HSE06 gives B2 TiRh (Pm-3m, #221) (remark: not checked against measurements; the lattice has imaginary phonons at 295 K in one or more functionals; this method has a lower state, which isn't used) a spin-summed Fermi surface area of 54.5 Å⁻², an average carrier speed at the Fermi level of 4.98 ×10⁵ m/s and a DOS at EF of 1.10 states/(eV atom).
HSE06 gives rock-salt SnP (Fm-3m) (remark: not checked against measurements) a spin-summed Fermi surface area of 33.2 Å⁻², an average carrier speed at the Fermi level of 15.7 ×10⁵ m/s and a DOS at EF of 0.283 states/(eV atom).
RPBE gives alpha-moly disilicide (remark: not checked against measurements) a spin-summed Fermi surface area of 5.55 Å⁻², an average carrier speed at the Fermi level of 5.96 ×10⁵ m/s and a DOS at EF of 0.0815 states/(eV atom).
r2SCAN + SOC predicts that CaZn2Al2 (I4/mmm) (remark: not checked against measurements) has a spin-summed Fermi surface area of 26.0 Å⁻², an average carrier speed at the Fermi level of 9.67 ×10⁵ m/s and a DOS at EF of 0.335 states/(eV atom).